Calculated properties

## BiAsFeAlO6 [R3]
LAK results
calculated electronic band gap: 1.7 eV

## SSeSn [No. 156], ultrathin sheet, layer count 3
BLYP+D3 results
cleavage energy: 0.4 J/m²

## ordered W0.5Mo0.5Te2 [No. 51], ultrathin sheet, thickness 1 layer
PBEsol results
calculated minimum direct energy gap: 1.121 eV

## ZnAl2 [Immm], Ga substituting for Al, 1 in 18
LDA results
N(E) within ~0.4 eV of E_F: 0.343 states/eV per atom

## AuCu3-type YSn3 [Pm-3m], (111) surface, 13.4 Å film
LDA results
workfunction: 4.3 eV

## C2FSc3(11-20) slab [No. 164], slab thickness = 8.3 Å
rSCAN results
EA: 2.9 eV

## CNTi2 [No. 164]
PBEsol results
N(E) within ~0.4 eV of E_F: 0.281 states/eV per atom

## GaAlPSb [R3m], (11-20) surface, 4.1 Å film
PET-OMat-S (machine-learned potential) results
surface energy: 0.4 J/m²

## GePd2PtSi3Ti [No. 6]
PBEsol results
remark: doubtful: the cell and its end members may not have kept one structure
excess enthalpy over a mechanical mixture of Pm TiPt3Si3Ge and Pm TiPd3Si3Ge: 18.40 meV atom⁻¹

## Ge3N8Zr3 [No. 5], neutral vacancy on the germanium sublattice (site 2 of 2), 28-atom host supercell, chemical potentials taken from the elemental phases
SCAN results
remark: doubtful: it includes the strain energy of another functional's geometry
defect formation energy: 5.1 eV

## Ge2IrPt(100) slab [No. 31], slab thickness = 7.3 Å
SCAN results
remark: doubtful: it includes the strain energy of another functional's geometry
surface energy: 1.8 J/m²

## high-temperature clinoenstatite (MgSiO3) [C2/c], (001) surface, 4.9 Å film
LDA results
EA: 2.7 eV